Crystal & Symmetry & System & Method & Remark & IP [eV] \\
\hline
GdRbTe4 & P4/nbm & (100)-oriented surface, 6.8 Å thin film & DFT-r2SCAN & - & 5.00 \\
Cd2Mg2STe3 & Cm & (010)-oriented surface, 11.1 Å thin film & DFT-HSE06 & - & 6.11 \\
Al2As3In & Pmn2_1 & (010)-oriented surface, 12.4 Å thin film & r²SCAN+rVV10 & - & 5.30 \\
VNICl3 & - & S substituting for Cl (site 3 of 3) in a sheet, 5.56% S & DFT-r2SCAN & doubtful & 6.83 \\